DFT results

## LaZn3Si2 (space group P6/mmm), started as P63/m
MACE-MPA-0 (machine-learned potential) results
formation enthalpy: -0.2 eV atom⁻¹

## Hf3VCN3 (space group Amm2), spins ferromagnetic
WC results
total magnetic moment per atom: 0.1 Bohr magnetons per atom

## ZrPtS2Se2, sheet, +3.2% biaxial strain in its plane
r²SCAN results
remark: doubtful: the k-points may have missed a band edge, or a crossing of bands
m_e*: 0.43 m_0

## Zr2Ag (space group I4/mmm), +2% uniaxial strain along [100]
r²SCAN results
DOS within ~0.2 eV of E_F: 0.507 states/eV per atom
average Fermi velocity: 4.293 10⁵ m/s

## ZrAg5Sn2 (space group Pmm2), +1% biaxial strain in the (100) plane
r²SCAN results
maximum distance from Sn to its first-shell neighbors: 3.439 angstrom
out-of-plane strain ε_⊥ for the (100) orientation: -0.858 %

## Ti2NbMoN4 (space group P3m1)
SevenNet-l3i5 (machine-learned potential) results
elastic stiffness constant C44: 74.45 GPa

## In2O3 (space group C2/m)
GGA-PBE results
minimum optical phonon frequency ω_min at the Γ point (imaginary modes negative): 60.80 1/cm

## AuCuSn8 (space group C222), -1% uniaxial strain along [100]
optB88-vdW results
V/N: 27 A^3/atom